Crystal  Symmetry  System  Method  Remark  Result
Mo$_2$Ta$_3$  P4/mmm  neutral oxygen interstitial defect ($\mathrm{O_{i}}$), 40-atom cell  r2SCAN+D3(BJ)  -  density of states within about 0.4 eV of the Fermi level 0.715 states/eV per atom
ZrSnSe4  Pmn21  -  rVV10  -  density of states within about 0.4 eV of the Fermi level 0.366 states/eV per atom
Al$_3$Pu  R$\bar{3}$m  indium substitutional on aluminum ($\mathrm{In_{Al}}$) (site 1 of 2), 11.1% In  PBEsol  not the ground state  density of states within about 0.4 eV of the Fermi level 1.708 states/eV per atom; spin polarisation near the Fermi level 73.05 %; net spin moment of the cell 16.38 μB; largest spin moment on one atom 4.876 μB
Co$_2$Fe$_3$GeMn$_6$  Cmmm  -  PBEsol  -  density of states within about 0.4 eV of the Fermi level 1.033 states/eV per atom; spin polarisation near the Fermi level 53.00 %; largest spin moment on one atom 2.375 μB; energy of mixing from Mn6Co5Ge and Mn6Fe5Ge in the Cmmm structure 13.24 meV/atom
BiO$_6$Ru$_2$Sc  R3  neutral ruthenium vacancy ($\mathrm{V_{Ru}}$) (site 1 of 2), 30-atom cell  PBEsol  doubtful: the average over energy may be far from the value at the Fermi level itself, and can even change the other way  density of states within about 0.4 eV of the Fermi level 0.633 states/eV per atom
InPtU  P$\bar{6}$2m  -  PBEsol  -  density of states within about 0.4 eV of the Fermi level 2.126 states/eV per atom; spin polarisation near the Fermi level 74.24 %; largest spin moment on one atom 1.926 μB
Ba2TiRuO6  P4/mmm  neutral O vacancy (next to 1 Ru and 1 Ti), 40-atom cell  r2SCAN  -  density of states within about 0.4 eV of the Fermi level 0.373 states/eV per atom
AuSb$_5$Ti$_{10}$  C2  neutral antimony vacancy ($\mathrm{V_{Sb}}$) (next to 2 Au and 8 Ti), 32-atom cell  PBEsol  -  density of states within about 0.4 eV of the Fermi level 1.118 states/eV per atom